Computed values

## La$_3$InHf$_5$Se$_3$S$_{10}$ [C2/m, monoclinic]
DFT-r2SCAN results
ρ: 6.20 g/cm^3
atomization energy per atom: 5.68 eV/atom
electronic DOS g(E$_F$): 0.274 per eV per atom

## TaPt$_5$Be [P4/mmm, tetragonal]
DFT-r2SCAN results
ρ: 18.72 g/cm^3
E$_{hull}$ (compound itself excluded from the hull): -26 meV per atom
atomization energy per atom: 6.44 eV/atom
electronic DOS g(E$_F$): 0.34 per eV per atom

## Pb3InRu4O14 [C2], no spin
DFT-r2SCAN results
ρ: 8.36 g/cm^3
atomization energy per atom: 4.69 eV/atom
electronic DOS g(E$_F$): 0.635 per eV per atom

## Cu$_{29}$Se$_{16}$ [P$\bar{1}$, triclinic]
DFT-r2SCAN results
ρ: 6.35 g/cm^3
E$_{hull}$ (compound itself excluded from the hull): 27 meV per atom
atomization energy per atom: 3.55 eV/atom
electronic DOS g(E$_F$): 0.28 per eV per atom